Calculated properties

Q: What does r2SCAN give for the neutral point defect Va_Nb (next to 5 C) in NbTiCN [P-6m2] (36 atoms per supercell)?
A: The mean outward displacement of first-shell atoms from the defect site is 0.039 Å and the largest displacement magnitude among host-lattice atoms is 0.078 Å.

Task: estimate the PBE result for a (010) film of nickel monosilicide (thickness of about 8 Å, with substitution of the outermost Ni by Pd).
Answer: electronic DOS in a window of about ±0.2 eV centered on the Fermi energy 0.244 states/eV per atom